Calculations on rhombohedral Li₃MnAl₃O₇ [R3m] with DFT-HSE06 yield a calculated band gap of 3.25 eV. Calculations on monoclinic CuMgCdInSe₄ [Pc] with DD-r2SCANH with spin-orbit coupling yield a calculated band gap of 1.67 eV. Calculations on rhombohedral CaCd₇Al₄As₄S₈ [R3m] with DFT-HSE06 yield a calculated band gap of 2.09 eV. With AMSET (on r2SCAN's bands), we obtain for tetragonal Mg₂SnGeP₄ [I4̄] (light: 450, lifetime: 1, gap: HSE06, bands: semilocal) a mobility of electrons in the cell of 172.9 cm²/(V s) and a mobility of holes in the cell of 122.8 cm²/(V s). With r2SCAN+rVV10, we obtain for Mg4SnO5 [I4] a net magnetic moment of 0.00 μB per atom. Calculations on monoclinic Cr₃OsO₆F₂ [P2] with r2SCAN+rVV10 yield a shear modulus of 97 GPa and a Young's modulus of 252 GPa. Calculations on orthorhombic LaScHfO₅ [Fddd] with DFT-r2SCAN yield a formation energy of -3.80 eV per atom. Calculations on cubic Fr₂AgInBr₆ [Fm3̄m] with HSEsol yield a calculated band gap of 1.26 eV. With DFT-r2SCAN, we obtain for trigonal SnC₂ [P3̄m1] (no spin) a volume of 20.8 Å³ per atom. With DFT-HSE06, we obtain for orthorhombic CuBSeS [I2₁2₁2₁] a calculated band gap of 2.59 eV. Calculations on tetragonal MnCo₂Cu₂Be₂Ga [P4/mmm] with DFT-r2SCAN yield a calculated band gap of 0.00 eV. With DFT-r2SCAN, we obtain for orthorhombic NaTlIn₄ [Immm] a volume of 26.7 Å³ per atom. Calculations on Ag22Cd14Zn8S9 [P-4m2] with DFT-r2SCAN yield a density of 7.74 g/cm³, an energy above competing phases of 38 meV/atom, a cohesive energy of 2.53 eV/atom and a states at Fermi level of 0.18 per eV per atom. With DFT-r2SCAN, we obtain for YFeScCrN4 [Cmc21] a net magnetic moment of 0.00 μB per atom. Calculations on orthorhombic ScNi₄Si₃ [Amm2] with PET-MAD, harmonic, on a structure that the potential relaxed and DFT didn't yield a lowest optical phonon at Γ (negative if imaginary) by a learned potential of 26 cm⁻¹, a highest phonon at Γ without the LO shift by a learned potential of 523 cm⁻¹, a lowest phonon among the waves that double the cell (negative if imaginary) by a learned potential of 13 cm⁻¹, a most imaginary phonon (negative, or 0 if there is none) by a learned potential of 0 cm⁻¹, a top of the phonon spectrum by a learned potential of 525 cm⁻¹ and a mean phonon frequency by a learned potential of 246 cm⁻¹. With DD-r2SCANH with spin-orbit coupling, we obtain for monoclinic Sn₂B₂O₇ [C2/m] an excess of the least direct gap over the band gap by DD-r2SCANH of 0.13 eV. With DFT-r2SCAN, we obtain for rhombohedral Hf₂Mn₃Si [R3̄m] a bulk modulus of 111 GPa. Calculations on AlGe3N5 [Cm] with DFT-r2SCAN yield a density of 4.86 g/cm³, an energy above competing phases of 52 meV/atom and a cohesive energy of 4.79 eV/atom. With a learned potential, on a structure that the potential relaxed and DFT didn't, we obtain for orthorhombic Ti₆Cu₅Te [Cmm2] a volume by a learned potential, on a structure that it relaxed and DFT didn't of 15.33 Å³ per atom, a formation energy by a learned potential, on a structure that it relaxed and DFT didn't of -0.080 eV per atom and an energy above rivals by a learned potential, on a structure that it relaxed and DFT didn't of 150 meV per atom. Calculations on a (101̄) slab of monoclinic CsTl₃In₄Se₆ [C2/m] with r2SCAN+rVV10 (remark: perhaps lowered by a distortion) yield a surface energy of 0.37 J/m². With r2SCAN+U, we obtain for monoclinic K₂Fe₂O₃ [P2₁/c] a formation energy of -1.46 eV per atom. Calculations on La2ZnNiS5 [P4/ncc] with r2SCAN+rVV10 yield a density of 4.45 g/cm³, an energy above competing phases of 200 meV/atom and a cohesive energy of 4.92 eV/atom. With DFT-r2SCAN, we obtain for Bi2O3 [P-3m1] a density of 10.10 g/cm³, an energy above competing phases of 104 meV/atom and a cohesive energy of 3.80 eV/atom. When Bi2O3 (bismite, P21/c) is measured, the density is 9200 kg/m³ (298 K). When Bi2O3 (monoclinic, P21/c) is measured, the cohesive energy is 3.573 eV per atom (0 K). With r2SCAN+rVV10, we obtain for Cu2TiO3(SeO3) [Pbcm] a largest atomic moment of 0.65 μB, a magnetisation of 0.00 T and a lead of parallel spins over the best other order of -15 meV per magnetic atom.